With MACE-MPA-0 (machine-learned potential), we obtain for Ge6SSe2Te3 (C2, No. 5) (under biaxial strain of +0.5% in the (001) plane) an energy relative to the unstrained cell of 0.168 meV/atom and a mean in-plane stress, positive in tension of 0.212 GPa.

With PET-OMat-S (machine-learned potential), we obtain for GaNbC2 (P63mc) a bulk modulus of 146 GPa.

Calculations on ReGe2 (rhenium germanide) (I4/mmm, No. 139) with PBEsol yield a density of 12.48 g/cm³, a mean distance to the nearest neighbour of 2.675 Å, a lattice constant a of 3.272 Å, a lattice constant c of 8.240 Å and a shortest distance from Re to another atom of 2.675 Å.

With HSE06@PBE, we obtain for an atomically thin sheet of BiSrS2F an ionization potential of 5.31 eV.

With PBEsol, we obtain for RhPt intermetallic (R-3m, No. 166) a volume of 14.3 Å³ per atom.

Calculations on Zn3InScO6 (R3m) with MACE-MPA-0+D3(BJ) (machine-learned potential) yield a bulk modulus of 139 GPa.

Calculations on CrCoHgZn intermetallic (P4mm, No. 99) (at p = 8 GPa) with PBEsol yield a calculated band gap of 0.00 eV.

With HSE06, we obtain for ScGaN2 (scandium gallium nitride) (P4/mmm, No. 123) (ε_[100] = -0.8%, uniaxial) a calculated band gap of 0.55 eV.

Calculations on Zr2WPtSi4 (Pm) with PBE yield a calculated band gap of 0.00 eV.

Calculations on Ni2La3B2N3 (I4/mmm, No. 139) (under biaxial strain of -2.4% in the (001) plane) with rSCAN yield a density of states within about 0.2 eV of the Fermi level of 0.443 states/eV per atom.

Calculations on Hf2ZrTiS8 (hafnium zirconium titanium sulfide) (P2/m, No. 10) with r2SCAN+rVV10 yield a shear modulus (Hill average) of 27.06 GPa, a Young's modulus (Hill average) of 65.94 GPa and a Poisson's ratio (Hill average) of 0.218.

With PBEsol, we obtain for TiGeO4 (Cmmm, No. 65) a density of 5.165 g/cm³, a mean distance to the nearest neighbour of 1.910 Å, a lattice constant a of 6.393 Å, a lattice constant b of 6.420 Å, a lattice constant c of 2.890 Å and a mean distance from the Ge site to its 6 nearest neighbours of 1.905 Å.